Computed values

Ni-doped polar orthorhombic HfO₂ (Pca2₁) with Ni on 3.12% of cation sites and charge-compensating vacancies on 1.56% of O sites, cell relaxed to zero stress, single Hf₃₁NiO₆₃ SQS, all units switched together via the tetragonal structure
functional: r2SCAN
remark: not checked against measurements; the tetragonal structure is distorted
transition-state energy for polarization switching, relative to the initial polar state: 72.5 meV per formula unit
energy difference between the reversed and initial states at fixed dopant positions: 20.7 meV per formula unit
ferroelectric polarization P_s along c, half of the total reversal 2P_s: 48.3 μC cm⁻²

polar orthorhombic (Pca21) ZrO2 with Gd on 12.5% of the cation sites and Nb on 12.5% of the cation sites, stress-free, one quasi-random Zr24Gd4Nb4O64 cell, uniform polarization reversal with oxygen crossing the cation planes, through Pbcm
functional: r²SCAN+rVV10
remark: not checked against measurements
transition-state energy for polarization switching, relative to the initial polar state: 108.9 meV per formula unit
energy difference between the reversed and initial states at fixed dopant positions: 0.9 meV per formula unit
ferroelectric polarization P_s along c, half of the total reversal 2P_s: 66.8 μC cm⁻²

Sr-doped polar orthorhombic HfO₂ (Pca2₁) with Sr on 3.12% of cation sites and charge-compensating vacancies on 1.56% of O sites, (001) thin film, -1% epitaxial strain, one Hf₃₁SrO₆₃ SQS supercell, lowest unconstrained path found for ferroelectric switching of 32 f.u.
functional: PBEsol
remark: not checked against measurements; the path passes a structure below both polar states
transition-state energy for polarization switching, relative to the initial polar state: 31.5 meV per formula unit

polar orthorhombic (Pca21) Hf0.5Zr0.5O2 with Ta on 3.12% of the cation sites and N on 1.56% of the anion sites, stress-free, one quasi-random Zr16Hf15TaO63N cell, uniform polarization reversal with oxygen crossing the cation planes, through Pbcm
functional: PBEsol
remark: not checked against measurements
transition-state energy for polarization switching, relative to the initial polar state: 146.9 meV per formula unit
energy difference between the reversed and initial states at fixed dopant positions: 3.7 meV per formula unit
ferroelectric polarization P_s along c, half of the total reversal 2P_s: 66.9 μC cm⁻²

wurtzite GaN alloyed with Gd at 16.7% of the cation sites, +2% biaxially strained (0001) film, disorder represented by a single Ga₄₀Gd₈N₄₈ SQS, concerted polarization flip through the flat-layered hexagonal structure
functional: r2SCAN
remark: not checked against measurements
transition-state energy for polarization switching, relative to the initial polar state: 375.8 meV per formula unit
energy difference between the reversed and initial states at fixed dopant positions: 2.2 meV per formula unit

wurtzite ZnO alloyed with Mg at 50% of the cation sites, fully relaxed, one Zn₂₄Mg₂₄O₄₈ SQS, uniform switching through the layered hexagonal (P6_3/mmc) structure
functional: LDA
remark: not checked against measurements
transition-state energy for polarization switching, relative to the initial polar state: 31.7 meV per formula unit
energy difference between the reversed and initial states at fixed dopant positions: 0.0 meV per formula unit

Lu,Ta-codoped polar orthorhombic ZrO₂ (Pca2₁) with 3.12% Lu and 3.12% Ta on the cation sites, cell relaxed to zero stress, single Zr₃₀LuTaO₆₄ SQS, all units switched together via the tetragonal structure
functional: r²SCAN+rVV10
remark: not checked against measurements
transition-state energy for polarization switching, relative to the initial polar state: 41.1 meV per formula unit
energy difference between the reversed and initial states at fixed dopant positions: -1.3 meV per formula unit
ferroelectric polarization P_s along c, half of the total reversal 2P_s: 53.5 μC cm⁻²

Sc,Nb-codoped polar orthorhombic ZrO₂ (Pca2₁) with 3.12% Sc and 3.12% Nb on the cation sites, fully relaxed, one Zr₃₀ScNbO₆₄ SQS, uniform shift-across (SA) switching path through Pbcm, O passing through the cation planes
functional: r²SCAN+rVV10
remark: not checked against measurements
transition-state energy for polarization switching, relative to the initial polar state: 127.8 meV per formula unit
energy difference between the reversed and initial states at fixed dopant positions: -0.2 meV per formula unit
ferroelectric polarization P_s along c, half of the total reversal 2P_s: 66.8 μC cm⁻²

wurtzite AlN with B on 8.33% of the cation sites, (0001) film at -2% biaxial strain, one quasi-random Al44B4N48 cell, lowest unconstrained path found for polarization reversal in 48 formula units
functional: LDA
remark: not checked against measurements
transition-state energy for polarization switching, relative to the initial polar state: 95.3 meV per formula unit

Sc-doped polar orthorhombic Hf₀.₅Zr₀.₅O₂ (Pca2₁) with Sc on 6.25% of cation sites and charge-compensating vacancies on 1.56% of O sites, film orientation (001), biaxial strain -1%, one Hf₁₅Zr₁₅Sc₂O₆₃ SQS, switching path: uniform, via tetragonal
functional: LDA
remark: not checked against measurements
transition-state energy for polarization switching, relative to the initial polar state: 41.3 meV per formula unit
energy difference between the reversed and initial states at fixed dopant positions: 5.9 meV per formula unit
ferroelectric polarization P_s along c, half of the total reversal 2P_s: 55.0 μC cm⁻²

Ca/Ti co-substituted wurtzite GaN with cation-site fractions of 16.7% Ca and 16.7% Ti, stress-free, single Ga₃₂Ca₈Ti₈N₄₈ special quasirandom structure, lowest-barrier path found without constraints for polarization reversal in 48 formula units
functional: HSE06 on r²SCAN+rVV10 geometries
remark: not checked against measurements
transition-state energy for polarization switching, relative to the initial polar state: 67.2 meV per formula unit

Yb-doped polar orthorhombic Hf₀.₅Zr₀.₅O₂ (Pca2₁) with Yb on 6.25% of cation sites and charge-compensating vacancies on 1.56% of O sites, cell relaxed to zero stress, single Hf₁₅Zr₁₅Yb₂O₆₃ SQS, all units switched together via the tetragonal structure
functional: r2SCAN
remark: not checked against measurements
transition-state energy for polarization switching, relative to the initial polar state: 46.2 meV per formula unit
energy difference between the reversed and initial states at fixed dopant positions: 12.0 meV per formula unit
ferroelectric polarization P_s along c, half of the total reversal 2P_s: 47.7 μC cm⁻²

wurtzite GaN with Dy on 8.33% of the cation sites, stress-free, one quasi-random Ga44Dy4N48 cell, uniform polarization reversal through the layered hexagonal structure
functional: r2SCAN
remark: not checked against measurements
transition-state energy for polarization switching, relative to the initial polar state: 425.8 meV per formula unit
energy difference between the reversed and initial states at fixed dopant positions: 0.4 meV per formula unit
ferroelectric polarization P_s along c, half of the total reversal 2P_s: 126.9 μC cm⁻²

Sc,Ta-codoped polar orthorhombic ZrO₂ (Pca2₁) with 12.5% Sc and 12.5% Ta on the cation sites, cell relaxed to zero stress, single Zr₂₄Sc₄Ta₄O₆₄ SQS, all units switched together via the tetragonal structure
functional: HSE06 on r²SCAN+rVV10 geometries
remark: not checked against measurements
transition-state energy for polarization switching, relative to the initial polar state: 50.5 meV per formula unit

wurtzite GaN alloyed with Er at 41.7% of the cation sites, stress-free, single Ga₂₈Er₂₀N₄₈ special quasirandom structure, lowest-barrier path found without constraints for polarization reversal in 48 formula units
functional: LDA
remark: not checked against measurements
transition-state energy for polarization switching, relative to the initial polar state: 54.8 meV per formula unit

ZnO in the wurtzite structure, (0001) film, -1% biaxial strain, homogeneous polarization switching via the h-BN-like structure
functional: r2SCAN
remark: not checked against measurements
transition-state energy for polarization switching, relative to the initial polar state: 306.3 meV per formula unit

Ba-doped polar orthorhombic Hf₀.₅Zr₀.₅O₂ (Pca2₁) with Ba on 3.12% of cation sites and charge-compensating vacancies on 1.56% of O sites, stress-free, single Zr₁₆Hf₁₅BaO₆₃ special quasirandom structure, lowest-barrier path found without constraints for polarization reversal in 32 formula units
functional: LDA
remark: not checked against measurements
transition-state energy for polarization switching, relative to the initial polar state: 50.8 meV per formula unit

polar orthorhombic (space group No. 29) HfO₂ with Si on 6.25% of cation sites and uncompensated V_O on 3.12% of the O sublattice, fully relaxed, one Hf₃₀Si₂O₆₂ SQS, uniform shift-across (SA) switching path through Pbcm, O passing through the cation planes
functional: r²SCAN+rVV10
remark: not checked against measurements
transition-state energy for polarization switching, relative to the initial polar state: 192.5 meV per formula unit
energy difference between the reversed and initial states at fixed dopant positions: 32.3 meV per formula unit
ferroelectric polarization P_s along c, half of the total reversal 2P_s: 77.7 μC cm⁻²

orthorhombic Pca2₁ ZrO₂ with Si on 6.25% of cation sites, the dopants ordered in consecutive neighbouring cation planes perpendicular to the polar phase's b axis, Zr₃₀Si₂O₆₄ simulation cell under stress-free conditions, homogeneous 180° switching through the Pbcm structure with oxygen crossing the metal-atom planes
functional: LDA
remark: not checked against measurements
transition-state energy for polarization switching, relative to the initial polar state: 186.5 meV per formula unit
energy difference between the reversed and initial states at fixed dopant positions: 0.1 meV per formula unit
ferroelectric polarization P_s along c, half of the total reversal 2P_s: 79.3 μC cm⁻²

polar orthorhombic (Pca21) HfO2 with Zr on 75% of the cation sites, with the dopants filling adjacent cation planes in turn, normal to the polar phase's c axis, stress-free, Zr24Hf8O64 cell, uniform polarization reversal with the polar and spacer layers swapping roles
functional: r²SCAN+rVV10
remark: not checked against measurements; another path to the same state is lower
transition-state energy for polarization switching, relative to the initial polar state: 102.1 meV per formula unit

Al-doped polar orthorhombic HfO₂ (Pca2₁) with Al on 6.25% of cation sites and charge-compensating vacancies on 1.56% of O sites, film orientation (001), biaxial strain -3%, one Hf₃₀Al₂O₆₃ SQS, switching path: uniform, via Pbcm, oxygen through the cation planes
functional: r²SCAN+rVV10
remark: not checked against measurements
transition-state energy for polarization switching, relative to the initial polar state: 119.8 meV per formula unit
energy difference between the reversed and initial states at fixed dopant positions: 15.9 meV per formula unit
ferroelectric polarization P_s along c, half of the total reversal 2P_s: 66.8 μC cm⁻²

polar orthorhombic (Pca21) Hf0.5Zr0.5O2 with Y on 6.25% of the cation sites and compensating vacancies on 1.56% of the O sites, (001) film at +1% biaxial strain, one quasi-random Hf15Zr15Y2O63 cell, uniform polarization reversal with the polar and spacer layers swapping roles
functional: PBEsol
remark: not checked against measurements
transition-state energy for polarization switching, relative to the initial polar state: 30.0 meV per formula unit
energy difference between the reversed and initial states at fixed dopant positions: 13.7 meV per formula unit
ferroelectric polarization P_s along c, half of the total reversal 2P_s: 45.8 μC cm⁻²

ZrO₂:Si (Pca2₁, Si on 3.12% of cation sites), stress-free, single Zr₃₁SiO₆₄ special quasirandom structure, lowest-barrier path found without constraints for polarization reversal in 32 formula units
functional: PBEsol
remark: not checked against measurements; the path passes a structure below both polar states
transition-state energy for polarization switching, relative to the initial polar state: 4.8 meV per formula unit

wurtzite GaN alloyed with Lu at 16.7% of the cation sites, +2% biaxially strained (0001) film, disorder represented by a single Ga₄₀Lu₈N₄₈ SQS, concerted polarization flip through the flat-layered hexagonal structure
functional: HSE06 on r²SCAN+rVV10 geometries
remark: not checked against measurements
transition-state energy for polarization switching, relative to the initial polar state: 373.3 meV per formula unit

Mg-doped polar orthorhombic ZrO₂ (Pca2₁) with Mg on 9.38% of cation sites and charge-compensating vacancies on 4.69% of O sites, cell relaxed to zero stress, single Zr₂₉Mg₃O₆₁ SQS, all units switched together via the tetragonal structure
functional: PBEsol
remark: not checked against measurements; a more distorted form of the stress-free polar phase is lower; probably an upper bound
transition-state energy for polarization switching, relative to the initial polar state: 17.4 meV per formula unit

wurtzite AlN with La on 25% of the cation sites, with the dopants filling whole columns along c, stress-free, Al36La12N48 cell, lowest unconstrained path found for polarization reversal in 48 formula units
functional: LDA
remark: not checked against measurements
transition-state energy for polarization switching, relative to the initial polar state: 68.3 meV per formula unit

Ca-doped polar orthorhombic Hf₀.₅Zr₀.₅O₂ (Pca2₁) with Ca on 3.12% of cation sites and charge-compensating vacancies on 1.56% of O sites, (001) film, -3% biaxial strain, Zr₁₆Hf₁₅CaO₆₃ SQS cell, homogeneous polarization switching with polar and spacer layers interchanged
functional: HSE06 on r²SCAN+rVV10 geometries
remark: not checked against measurements
transition-state energy for polarization switching, relative to the initial polar state: 57.5 meV per formula unit

Zn/Zr co-substituted wurtzite AlN with cation-site fractions of 16.7% Zn and 16.7% Zr, fully relaxed, one Al₃₂Zn₈Zr₈N₄₈ SQS, uniform switching through the layered hexagonal (P6_3/mmc) structure
functional: r2SCAN
remark: not checked against measurements
transition-state energy for polarization switching, relative to the initial polar state: 178.3 meV per formula unit
energy difference between the reversed and initial states at fixed dopant positions: -7.8 meV per formula unit
ferroelectric polarization P_s along c, half of the total reversal 2P_s: 119.0 μC cm⁻²

Pca2₁ ZrO₂, (111) film, ε_biax = +3%, homogeneous ferroelectric switching, layer-swapping path (polar to spacer, spacer to polar)
functional: r²SCAN+rVV10
remark: not checked against measurements; another path to the same state is lower
transition-state energy for polarization switching, relative to the initial polar state: 62.1 meV per formula unit

Gd-doped polar orthorhombic Hf₀.₅Zr₀.₅O₂ (Pca2₁) with Gd on 6.25% of cation sites and charge-compensating vacancies on 1.56% of O sites, film orientation (111), biaxial strain -2%, one Hf₁₅Zr₁₅Gd₂O₆₃ SQS, switching path: uniform, via tetragonal
functional: r2SCAN
remark: not checked against measurements
transition-state energy for polarization switching, relative to the initial polar state: 47.1 meV per formula unit
energy difference between the reversed and initial states at fixed dopant positions: 27.1 meV per formula unit
ferroelectric polarization P_s along c, half of the total reversal 2P_s: 50.0 μC cm⁻²

Lu-doped polar orthorhombic HfO₂ (Pca2₁) with Lu on 6.25% of cation sites and charge-compensating vacancies on 1.56% of O sites, fully relaxed, one Hf₃₀Lu₂O₆₃ SQS, uniform shift-across (SA) switching path through Pbcm, O passing through the cation planes
functional: LDA
remark: not checked against measurements
transition-state energy for polarization switching, relative to the initial polar state: 166.7 meV per formula unit
energy difference between the reversed and initial states at fixed dopant positions: 2.3 meV per formula unit
ferroelectric polarization P_s along c, half of the total reversal 2P_s: 66.8 μC cm⁻²

HfO₂:C (Pca2₁, C on 3.12% of cation sites), fully relaxed, one Hf₃₁CO₆₄ SQS, uniform shift-across (SA) switching path through Pbcm, O passing through the cation planes
functional: r²SCAN+rVV10
remark: not checked against measurements
transition-state energy for polarization switching, relative to the initial polar state: 224.2 meV per formula unit
energy difference between the reversed and initial states at fixed dopant positions: 0.0 meV per formula unit
ferroelectric polarization P_s along c, half of the total reversal 2P_s: 70.1 μC cm⁻²